1. H-covered Si(001)-2×1, strained by +1.5% in its plane, reaction Si2H6(g) + H* → SiH3* + SiH4(g) (exchange with a surface group; the molecule's Si atom gives one of its own H atoms to the leaving group, and takes the surface's) at a surface Si atom, 2.44 nm² cell: rev-vdW-DF2//r2SCAN+rVV10 (remark: not checked against measurements) adsorption energy before reaction (negative if bound) -0.37 eV, reaction energy (from the separated reactants to the separated products) -0.32 eV, reaction energy (from the separated reactants to the adsorbed products, before desorption) -0.47 eV, desorption energy of the gaseous product 0.14 eV
2. hydroxylated m-HfO$_2$($\bar{1}$11) (2.3 terminal OH nm⁻², 2.3 bridging OH nm⁻²), reaction O-H* + SiMe3(NC4H8) → O-SiMe3* + pyrrolidine (first ligand exchange), in-plane supercell area 1.31 nm²: ωB97M-V//r2SCAN+rVV10 (remark: not checked against measurements) adsorption energy before reaction (negative if bound) -1.50 eV, reaction energy (from the separated reactants to the separated products) -1.06 eV, reaction energy (from the separated reactants to the adsorbed products, before desorption) -1.69 eV, desorption energy of the gaseous product 0.64 eV